{"compound": "Sb3Te2Se2", "space_group": "C2/m", "system": "S substituting for Te, 8.33% S", "method": "mTASK", "remark": "doubtful: the cells may differ in a second way, such as a distortion that only some of them made, so their differences needn't come from the stated change", "electronic DOS in a window of about ±0.4 eV centered on the Fermi energy [states/eV per atom]": 0.252}
{"compound": "As5In6Sb", "space_group": "P-1", "system": "S substitutional on As (site 2 of 3), 1/10 substitution", "method": "HSEsol", "electronic DOS in a window of about ±0.4 eV centered on the Fermi energy [states/eV per atom]": 0.359}
{"compound": "La5ZnPb3", "space_group": "P63/mcm", "method": "DFT-HSE06", "electronic DOS in a window of about ±0.4 eV centered on the Fermi energy [states/eV per atom]": 0.852}
{"compound": "Ca4In3Mg", "space_group": "R-3m", "system": "Ge substitutional on In (14-fold site), 1/12 substitution", "method": "DFT-PBEsol", "electronic DOS in a window of about ±0.4 eV centered on the Fermi energy [states/eV per atom]": 0.479}